DFT results

When PbOs2O6 (space group Pnma) is calculated with r²SCAN, the E_f is -1.19 eV/atom.

When KTeF7 (space group Cmcm) is calculated with r²SCAN, the E_f is -2.35 eV/atom.

We ran r2SCAN+rVV10 on Pb2Mn3Ge2O12 (space group No. 148) and found that its E_f is -1.82 eV/atom.

When CoMoO(PO4) (space group No. 15) is calculated with r²SCAN, the E_f is -1.91 eV/atom.

When LaMn3Cr4O12 (space group C2/c) is calculated with r2SCAN+U, the E_f is -2.31 eV/atom.

We ran GGA-PBE on cubic lanthanum titanium trioxide (space group No. 221) and found that its E_f is -3.17 eV/atom.

We ran r²SCAN on Cu4SbTe3 (space group No. 25) and found that its E_f is -0.02 eV/atom.

We ran r²SCAN on Sr3WO6 (space group Cc) and found that its E_f is -2.99 eV/atom.

We ran r²SCAN on Ba(ClO4)2 (space group C2/m) and found that its E_f is -0.74 eV/atom. Experiment gives Ba(ClO4)2 (phase not stated) a formation enthalpy of -191.2 kcal/mol (298 K).

We ran HSEsol on matlockite-type barium fluoride iodide and found that its E_f is -3.11 eV/atom.

We ran r²SCAN on La2SiO4(CN2) (space group No. 14) and found that its E_f is -2.61 eV/atom.

When TaBeBC (space group No. 129) is calculated with GGA-PBE, the E_f is -0.20 eV/atom.

We ran r2SCAN+rVV10 on RbCuRu2O6 (space group No. 63) and found that its E_f is -1.17 eV/atom.

When LaCrOS2 (space group No. 62) is calculated with r2SCAN+rVV10, the E_f is -2.33 eV/atom.

We ran r²SCAN on KNaSr3Sn2 (space group R3m) and found that its E_f is -0.52 eV/atom.

We ran GGA-PBE on Eu3S2F4 (space group I4/mmm) and found that its E_f is -3.10 eV/atom.